Calculated properties

| formula | symmetry | case | method | remark | result | experiment |
|---|---|---|---|---|---|---|
| potassium niobium sulfide (KNbS2) | P6_3/mmc, hexagonal | temperature: 300, bands: hse06, carriers: holes, doping: 19 | strained cells' levels (r²SCAN, without spin-orbit coupling) | - | DP constant for holes 2.5 eV | - |
| technetium carbide (Tc3C) | R-3m, rhombohedral | - | r2SCAN | - | mean atomic volume 12.1 Å^3/atom | - |
| chromium phosphide (CrP2) | C2/m, monoclinic | - | r²SCAN+rVV10 | - | crystallographic density D_x 5.07 g/cm3; energy relative to competing phases 56 meV atom⁻¹; cohesive energy per atom 4.00 eV atom⁻¹; electronic density of states at the Fermi level N(E_F) 0.20 per eV per atom | - |
| Dy2Ge2O7 | P2_1/c, monoclinic | - | r2SCAN | - | bulk modulus B 123 GPa | - |
| lanthanum thorium tantalum oxide (LaThTaO6) | P-62c, hexagonal | - | r²SCAN, of the electrons alone, at long wavelengths | - | refraction index 2.076; optical anisotropy Δn 0.017 | - |
| Tc4O11F6 | P-1 | - | r²SCAN+rVV10 | - | ΔE_f -1.69 eV atom⁻¹ | - |
| sodium palladium silicide (NaPdSi) | P4/nmm, tetragonal | - | r2SCAN | - | computed E_g 0.00 eV | - |
| sodium magnesium bismuth antimonide (Na4Mg4Bi3Sb) | Pmc2_1, orthorhombic | - | r2SCAN | - | mean atomic volume 27.5 Å^3/atom | - |
| Ge2SiC3 | Cmc2_1, orthorhombic | - | HSE06 | - | computed E_g 3.30 eV | - |
| Nd8Ti8O19Se9 | C2/m, monoclinic | - | r2SCAN | without LO-TO splitting | maximum zone-center phonon frequency (no LO-TO splitting) 856 1/cm | - |
| hafnium sulfide (HfS2) | I4_1/amd, tetragonal | - | r²SCAN+rVV10 | - | computed smallest direct band-gap energy E_g,dir 1.25 eV | - |
| elpasolite Cs2LiLaCl6 | Fm-3m | - | LDA | - | absorption length at 30.4 nm (TDDFT) 114.5 nm; absorption length at 58.4 nm (TDDFT) 11.4 nm; reflectance at a wavelength of 30.4 nm from time-dependent density functional theory 0.44 %; reflectance at a wavelength of 58.4 nm from time-dependent density functional theory 8.2 %; ratio of the absorption depth at 30.4 nm to that at 58.4 nm 10.0 | - |
| tin fluoride (SnF2) | I4mm, tetragonal | - | r2SCAN | - | crystallographic density D_x 4.59 g/cm3; cohesive energy per atom 3.97 eV atom⁻¹ | SnF2 (C2/c): density 4.85 g/cm³ (293 K), cohesive energy 3.81 eV per atom (heats of formation) |
| LiH3F4 | R3 | - | r2SCAN | - | magnetic moment 0.00 μ_B/atom | - |
| beryllium arsenide (BeAs) | P4/nmm, tetragonal | - | r²SCAN+rVV10 | - | minimum ħω_p over polarizations 0.62 eV; flat-surface solar absorptance 31 %; −ε′/ε″ (633 nm) 1.53; power reflection coefficient at 633 nm 71 %; daylight transmittance at a film thickness of 10 nm 63 %; reflectance difference between polarizations at 633 nm 57 points | - |
| Ba2La2Sb3 | I213 | - | r2SCAN | - | crystallographic density D_x 5.95 g/cm3; energy relative to competing phases 55 meV atom⁻¹; cohesive energy per atom 4.12 eV atom⁻¹; electronic density of states at the Fermi level N(E_F) 0.51 per eV per atom | - |
| titanium niobium oxide (TiNb2O7) | Cm, monoclinic | - | r²SCAN with independent particles and HSE06's gap | - | independent-particle electronic dielectric constant 4.82; Abbe number V_d 20.1; spread of the absorption onset energy E_onset between polarisations 0.34 eV; linear absorption coefficient at a wavelength of 589 nm 0.00 per μm | - |
| potassium copper telluride (KCuTe) | P6_3/mmc, hexagonal | - | r²SCAN+rVV10 with independent particles and HSE06's gap, at long wavelengths | - | zero-frequency birefringence at the independent-particle level 0.542; long-wavelength refractive index (IPA) 2.48 | - |
| bismuth gold oxide (BiAuO2) | Cmcm, orthorhombic | - | r2SCAN | - | m*_DOS,e 0.34 m0; electron effective mass in the lightest direction 0.22 m0; electron effective mass in the heaviest direction 0.58 m0; energy of the next band above the CBM at the same k-point, relative to the CBM 0.90 eV; density of states effective mass of holes m_dh 3.98 m0; hole effective mass in the lightest direction 0.72 m0 | - |
| D019 Ti3Ga | P6_3/mmc, hexagonal | - | r2SCAN | - | computed E_g 0.00 eV | - |
| barium zinc hydride (BaZnH4) | F-43m, cubic | - | HSE06 | - | computed smallest direct band-gap energy E_g,dir 3.67 eV | - |
| Ca2ScS3 | P-3m1 | - | r²SCAN, from the optical spectrum | - | plasma frequency of the Drude term 3.10 eV | - |
| La2O2Se | I4/mmm, tetragonal | - | r2SCAN | - | ε(0) 24.9 | - |
| fluorite-type PtGa2 | - | - | r2SCAN | - | flat-surface solar absorptance 22 %; −ε′/ε″ (633 nm) 2.57; power reflection coefficient at 633 nm 84 %; daylight transmittance at a film thickness of 10 nm 50 %; reflectance difference between polarizations at 633 nm 0 points; imaginary part of the interband dielectric function averaged over 800–2500 nm 20.7 | - |
| KNa5Te2F2 | P4/mmm, tetragonal | - | r²SCAN, of the electrons alone, at long wavelengths | - | refraction index 1.914; optical anisotropy Δn 0.030 | - |
| intermetallic LuTh2Al6 | P6/mmm, hexagonal | - | PBE | - | mean atomic volume 22.7 Å^3/atom | - |
| intermetallic BaAuBi | P6_3/mmc, hexagonal | - | HSE06 | - | computed E_g 0.00 eV | - |
| potassium chromium hafnium sulfide (KCrHfS4) | P2/m, monoclinic | - | r2SCAN | - | ΔE_f -1.55 eV atom⁻¹ | - |
| Cs3SbSe4 | R3c | - | DD-r²SCANH with spin-orbit coupling | - | computed E_g 3.53 eV | - |
| SiSe2 | I-42d, tetragonal | - | HSE06 | - | computed smallest direct band-gap energy E_g,dir 3.51 eV | - |
| ScTiAl2 | I4/mmm | - | r2SCAN | - | mean atomic volume 17.8 Å^3/atom | - |
| rubidium silver bromide (RbAgBr2) | Cmcm, orthorhombic | - | HSE06 | - | computed E_g 3.18 eV | - |